DFT results

crystal	symmetry	case	functional	remark	result
monoclinic HfO2	No. 14	(F_O + V_O) complex, net charge -2, electron spin 1/2, host O sites with 4 bonds to Hf averaging 2.20 Å and 3 averaging 2.08 Å, symmetry close to C1	HSE06 hybrid DFT	-	total fluorine spin population 0.00 electrons; total hafnium spin population 0.68 electrons; total oxygen spin population 0.32 electrons
monoclinic Ga2O3	-	Mg_Ga defect, Ga sublattice position coordinated by 6 O atoms, mean separation 2.00 Å, total spin magnetization 1 μB (charge state 0), 0 μB (charge state -1)	HSE06 hybrid DFT	the host also self-traps holes; this level is far from its measurements; such energies were too low in their lab check	vertical valence-band-to-defect transition energy, initial charge 0 2.14 eV
second intermediate in Si–C bond cleavage of Si(NH2)3-CH2SiH3 (SiCN cluster model) by HF in water	-	3 further explicit waters, etchant at 1 mol/L, associative path; at this point: adduct	B3LYP-D4/C-PCM	-	interatomic distance r(Si-C) for the bond to the departing group 1.945 Å
Al+Nb co-substituted HfO2 with the tetragonal P42/nmc structure (cation-site fractions: 6.25% Al, 6.25% Nb)	-	polar-phase (001) in-plane lattice, ε∥ = 0%, this phase in its lowest-energy epitaxial orientation, single quasirandom Hf28Al2Nb2O64 supercell	DFT-LDA	not checked against measurements; the tetragonal cell is distorted, and is tetragonal only on average	shortest cell edge in the pseudocubic setting 4.941 Å; intermediate edge length of the pseudocubic cell 5.019 Å; maximum pseudocubic lattice parameter 5.179 Å
surface reaction CHCH(CH)O(ads) + O(ads) → CHCH(C)O(ads) + OH(ads) on Ir(211)	-	-	r2SCAN+rVV10//rev-vdW-DF2	not checked against measurements	reaction energy for separately adsorbed reactants and products 0.18 eV
gaseous TiCl4(AsH3)	-	name: (arsine)tetrachlorotitanium	binary-encounter-Bethe (BEB) theory on Hartree-Fock orbitals with an ωB97M-V threshold	not checked against measurements; Hartree-Fock's electronic state may differ from DFT's	100 eV total electron ionisation (EI) cross-section 18.8 Å²; 200 eV total electron ionisation (EI) cross-section 14.6 Å²; 500 eV total electron ionisation (EI) cross-section 8.39 Å²; 1000 eV total electron ionisation (EI) cross-section 5.05 Å²
Ta at the Σ3 (112)[1-10] symmetric tilt grain boundary in bcc Mo	-	one solute atom per 0.73 nm²	r2SCAN meta-GGA	not checked against measurements	surface binding energy of the solute relative to a substitutional site in bulk Mo, negative for binding, at the most stable site on either fracture surface 0.02 eV
c-Si	-	(Zn_Si + C_i) complex, charge -1, spin 1/2, about C2v symmetry, nucleus: Si with 1 Zn at 2.29 Å and 3 Si at 2.32 to 2.33 Å, 3.5 Å from the atom with the most spin, mean of 2 alike	DD-PBE0 on HSE06 geometries	a lower, rearranged state exists; the isotropic part lacks core polarization	isotropic hyperfine interaction with the ²⁹Si nucleus -58.3 MHz; anisotropic ²⁹Si hyperfine constant b (A∥ = a + 2b) -4.64 MHz
formation of SiH2N(C(CH3)(NCH(CH3)2))(CH(CH3)2)* and H* from SiH3N(C(CH3)(NCH(CH3)2))(CH(CH3)2)* on the NiSi2(111) surface terminated by Si atoms	-	-	harmonic transition-state theory on RPBE//rev-vdW-DF2	-	common logarithm of the rate constant of the back reaction in s⁻¹ per site, at 300 °C and unit coverages -5.4; log10 of the reactive sticking coefficient at 300 °C -26.9
InGaZnO4	P2/m	Hf on In's site next to interstitial O, Ga and Zn ordered in rows, charge +2, spin 1/2, on the In site with 6 O at a mean 2.19 Å, about Cs symmetry, nucleus: Ga with 5 O at 1.86 to 2.22 Å, 2.22 Å from the atom with the most spin	PBEsol on HSE06 geometries	the isotropic part lacks core polarization	Fermi contact term for ⁶⁹Ga -3.21 MHz; ⁶⁹Ga anisotropic hyperfine parameter b (A∥ = a + 2b) 0.41 MHz
Ge(100)-(2×1), with one OH and one H on each dimer, and every OH on the same side of the row	-	cell's unreacted Ge-H bonds (1, held in place) around the step O-H* + HfCl4 → O-HfCl3* + HCl, 1.3 nm² cell	PBEsol Born charges	not checked against measurements; rough, from few k-points	integrated molar absorption coefficient summed over their IR stretching bands (before the step, field normal to the surface) 19 km/mol
Cu–Se pair (neutral atoms, isolated)	-	lowest-lying state found, classical elastic scattering, repulsive part of the interaction, Cu initially at rest, vs. Se lab kinetic energy	scalar-relativistic r2SCAN	not checked against measurements	nuclear stopping cross-section Sn(E) at E = 224 eV 398 eV Å²; nuclear stopping cross-section Sn(E) at E = 673 eV 770 eV Å²; nuclear stopping cross-section Sn(E) at E = 2243 eV 1440 eV Å²; nuclear stopping cross-section Sn(E) at E = 6728 eV 2200 eV Å²
Al in place of Hf paired with a vacancy of O at the 180° domain wall on (110) in polar orthorhombic (Pca21) Hf0.5Zr0.5O2	-	with the tetragonal pattern reversed and the polar layers in register, cations ordered in planes that alternate along c, charge +1, defect at (0, 0, 0) and (0.25, -0.25, 0.25) of the non-polar parent's cell, 3-fold O site, one defect per 74 Å² of wall, wall moving with oxygen crossing the cation plane	r2SCAN+rVV10	not checked against measurements; depends on the cell's width; an upper bound; uncorrected for its images' field, which can attract the wall	domain-wall step barrier through the defect, easier direction 0.274 eV; Eb (wall step through the defect, harder direction) 0.800 eV; overall migration barrier of the domain wall past the defect in the easier direction 0.872 eV; overall energy barrier for the domain wall to pass the defect, harder direction 0.872 eV
LaCu2	P6/mmm	(10-10) top surface, current in that plane and perpendicular to [0001], single crystal with fully diffuse surfaces	r2SCAN + a Boltzmann size-effect model	not checked against measurements; its bulk resistivity comes from a calculation that missed its lab check	line resistivity at 295 K (5 nm CD, aspect ratio 1) 31.1 μΩ cm; line resistivity at 295 K (10 nm CD, aspect ratio 1) 23.8 μΩ cm; line resistivity at 295 K (20 nm CD, aspect ratio 1) 20.0 μΩ cm
gaseous Co(allyl)(CO)3	-	name: (allyl)tricarbonylcobalt	binary-encounter-Bethe (BEB) theory on Hartree-Fock orbitals with an ωB97M-V threshold	not checked against measurements; its ionization threshold is unsure; Hartree-Fock's electronic state may differ from DFT's	peak electron-impact TICS 17.3 Å²; incident electron energy at maximum ionization cross section 95 eV
MoOBr adsorbed on Si-terminated hexagonal MoSi2(10-11)	-	-	RPBE//rev-vdW-DF2	the same calculation in rev-vdW-DF2 missed its lab check	adsorption energy ΔE_ads (exothermic negative) -3.98 eV; formation energy (reference phases: Mo(s), HBr(g), H2O(g), H2(g)) -1.31 eV
bare Mo(110) versus amorphous SiO2 with 4.1 OH per nm²	-	initial uptake of MoOF4 after the inhibitor acetylacetone (enol) (100 Pa; a full layer wherever it stays), precursor at 10 Pa	transition-state theory on optB88-vdW//r2SCAN+rVV10 (no better than guessing on published processes)	r2SCAN+rVV10 missed its lab check on sticking probabilities; first steps on ideal surfaces, not a film's selectivity; one patch of a glass that a learned potential made; the limits are for a further step that takes 1 s or no time; the slab has a lower form; this approach missed its lab check on selectivity; uptake on Mo(110) is rough	lower limit of log10 of the uptake-rate ratio Mo(110)/SiO2 at 250 °C -10.3; lower limit of log10 of the uptake-rate ratio Mo(110)/SiO2 at 400 °C -11.2; lower limit of log10 of the uptake-rate ratio Mo(110)/SiO2 at 550 °C -11.5; upper limit of log10(R_Mo(110)/R_SiO2) for uptake at 250 °C -4.7; upper limit of log10(R_Mo(110)/R_SiO2) for uptake at 400 °C -3.9; upper limit of log10(R_Mo(110)/R_SiO2) for uptake at 550 °C -3.1
Y/Nb co-substituted Pca2₁ HfO2 (Y on 12.5% of cation sites, Nb on 12.5% of cation sites)	-	zero stress, single Hf24Y4Nb4O64 SQS, homogeneous polarization switching via Pbcm, O ions crossing the cation planes	r2SCAN+rVV10	not checked against measurements	switching barrier Eb 141.3 meV per formula unit; reaction energy of polarization switching, E_final − E_initial, without dopant rearrangement 0.8 meV per formula unit; c-axis spontaneous polarization, half the polarization change on switching 67.5 μC/cm2
adsorbate-free Cu (111) facet	-	Br atom (in Br3Si; bonded to Si, and to Cu of the surface; one of 2 alike) of reacted SiBr4 (split into Br3Si (on Cu) and Br (on Cu)), θ = 1.14 nm⁻²	r2SCAN ΔSCF on r2SCAN+rVV10 geometries	not checked against measurements; other products may be lower	chemical shift of the bromine 3d5/2 binding energy relative to bromine bonded to silicon in SiBr4 vapour, corrected by adding the work function of the adsorbate-free surface -2.65 eV; initial-state contribution to the bromine 3d5/2 chemical shift from bromine bonded to silicon in SiBr4 vapour, corrected by adding the adsorbate-free substrate's work function -0.02 eV; core-hole screening part of the Br 3d5/2 CLS relative to Br bonded to Si in an isolated SiBr4 molecule, with the pre-adsorption surface work function added to the binding energy -2.63 eV
gas-phase reaction W(O)HF3 → WOF2 + HF	-	-	ωB97M-V//PBE0-D3(BJ)	not checked against measurements	single-step barrier height in enthalpy at 298 K 214.3 kJ/mol; one-step activation free energy at 298 K and 1 bar 211 kJ/mol; one-step activation free energy at 500 K and 1 bar 209 kJ/mol; one-step activation free energy at 700 K and 1 bar 207 kJ/mol
amorphous Al2O3 with 7.2 OH per nm²	-	reaction [C2H5S2]* + MoO2Cl2 → Cl* + [C2H5S2]MoO2Cl at a full inhibitor layer of 1,2-ethanedithiol (bound by ethanedithiol + OH* → C2H5S2* + H2O; 2.7 per nm²), 1.11 nm² cell	rev-vdW-DF2//r2SCAN+rVV10	not checked against measurements; in the adsorbed product the ligand only bridges to the surface; one patch of a glass that a learned potential made; the slab has a lower form	E(adsorbed products) − E(separated reactants) -1.17 eV
CaCu2Sn2	No. 12	r2SCAN-optimized geometry with lattice parameters b < c < a	LAK + Boltzmann transport with a constant mean free path	the same calculation in r2SCAN missed its lab check	apparent Hall density at T = 295 K based on the magnitude of the average RH 2.70 ×10²² cm⁻³; Hall mobility per nm of mean free path at 295 K 1.56 cm²/(V s)
polar orthorhombic HfO2 (S.G. 29, Pca21), 1.56% O site vacancies, uncompensated	-	(001) film at +2% biaxial strain, Hf32O63 cell, uniform polarization reversal with the polar and spacer layers swapping roles	DFT-LDA	not checked against measurements	switching barrier Eb 37.6 meV per formula unit; reaction energy of polarization switching, E_final − E_initial, without dopant rearrangement 9.1 meV per formula unit; c-axis spontaneous polarization, half the polarization change on switching 51.7 μC/cm2
gaseous LaHEt	-	name: ethylhydridolanthanum	ωB97M-V//ωB97X-D3(BJ)	not checked against measurements	IP_ad 5.00 eV